Simulation summary

| Compound | Space group | Functional | Random-phase approximation (RPA) formation energy E_f normalized per Li atom [eV] |
|---|---|---|---|
| rhombohedral SnLi4 | No. 166 | derived from the RPA on formation and cohesion (on PBEsol's orbitals) | -0.48 |